Calculated properties

1. native-oxide model for ruthenium consisting of a disordered RuO2 layer on Ru(0001) with 3.8 OH per square nanometre, reaction MoF6 → MoF5* + F*, cell footprint 1.57 nm²: RPBE//r2SCAN+rVV10 (remark: not checked against measurements; a structure isn't fully relaxed; its electronic state is in doubt; one patch of a glass that a learned potential made) energy of the adsorbed products relative to the separated reactants 0.55 eV
2. Ir substituting for Pd in freestanding pentagonal-structured monolayer PdS2: r2SCAN+rVV10 charge state with the lowest formation energy at midgap EF 0.00 e